Calculated properties

[r2SCAN meta-GGA] NH4At [P-43m, #215], (110)-oriented surface, thickness t = 6.2 Å: surface energy = 0.14 J m-2
[HSE06 hybrid DFT] Sn4AuCo [P4/mmm, #123], (101)-oriented surface, thickness t = 3.7 Å (remark: doubtful: it includes the strain energy of another functional's geometry): surface energy = 0.59 J m-2
[DFT (PBEsol)] rock salt radium oxide, (110)-oriented surface, thickness t = 22.1 Å: surface energy = 0.67 J m-2
[HSE06 hybrid DFT] Al2Nb3 [P4/mbm, #127], (100)-oriented surface, thickness t = 13.9 Å (remark: doubtful: it includes the strain energy of another functional's geometry): surface energy = 2.76 J m-2
[r2SCAN+SOC] SnPd2BaSb [P4/nmm, #129], (100)-oriented surface, thickness t = 9.3 Å (remark: doubtful: it includes the strain energy of another functional's geometry): surface energy = 0.76 J m-2
[DFT (PBEsol)] TcP3 [Pnma, #62], (010)-oriented surface, thickness t = 7.7 Å: surface energy = 1.72 J m-2
[EAM (force field)] CuAg4 [C2/m, #12], (100)-oriented surface, thickness t = 9.4 Å: surface energy = 1.16 J m-2
[PET-OMAD-S (machine-learned potential)] Al3V5 [I-4m2, #119], (100)-oriented surface, thickness t = 5.5 Å: surface energy = 2.22 J m-2
[PET-OMat-S (machine-learned potential)] CuNi8Co4 [C2/m, #12], (100)-oriented surface, thickness t = 7.7 Å: surface energy = 2.56 J m-2
[r2SCAN meta-GGA] Cu2RuHf3 [P4/mmm, #123], (101)-oriented surface, thickness t = 9.1 Å: surface energy = 2.27 J m-2
[HISS+SOC] NiTa [P4/nmm, #129], (001)-oriented surface, thickness t = 11.5 Å (remark: doubtful: it includes the strain energy of another functional's geometry): surface energy = 3.92 J m-2
[SevenNet-l3i5 (machine-learned potential)] PtCa2P [Amm2, #38], (010)-oriented surface, thickness t = 6.4 Å: surface energy = 0.82 J m-2
[PET-OMat-S (machine-learned potential)] cobalt phosphoselenide [Pbca, #61], (001)-oriented surface, thickness t = 16.6 Å: surface energy = 0.56 J m-2
[MACE-MPA-0 (machine-learned potential)] RhCs4O4 [I4/m, #87], (100)-oriented surface, thickness t = 12.9 Å (remark: not the ground state): surface energy = 0.28 J m-2
[r2SCAN meta-GGA] Zr2HfN [Cmc21, #36], (100)-oriented surface, thickness t = 6.4 Å: surface energy = 2.19 J m-2
[r2SCAN meta-GGA] Ti8Ta [I4/mmm], (110) surface, 6.1 Å film: surface energy = 1.73 J m-2
[SCAN+rVV10] SrOs2O6 [P-31m], (10-11) surface, 10.2 Å film (remark: doubtful: it includes the strain energy of another functional's geometry): surface energy = 0.81 J m-2
[DFT (PBEsol)] CuSrGe [I41md, #109], (110)-oriented surface, thickness t = 6.1 Å: surface energy = 0.91 J m-2
[r2SCAN meta-GGA] AlIn8 [I4/mmm, #139], (100)-oriented surface, thickness t = 15.2 Å: surface energy = 0.39 J m-2
[DFT (PBEsol)] BiAs3 [R-3m, #166], (0001)-oriented surface, thickness t = 11.0 Å: surface energy = 0.24 J m-2
[r2SCAN meta-GGA] Ag6Sr2Ba [P6/mmm, #191], (10-10)-oriented surface, thickness t = 21.4 Å: surface energy = 0.73 J m-2
[r2SCAN+rVV10] TaZrCrC3 [Imm2, #44], (010)-oriented surface, thickness t = 4.5 Å: surface energy = 1.89 J m-2
[DFT-LDA] LuZnSn2 [P4/nmm], (100) surface, 4.3 Å film (remark: doubtful: it includes the strain energy of another functional's geometry): surface energy = 0.96 J m-2
[DFT (PBEsol)] GaAuZr4N2 [P-6m2, #187], (11-20)-oriented surface, thickness t = 8.1 Å: surface energy = 1.92 J m-2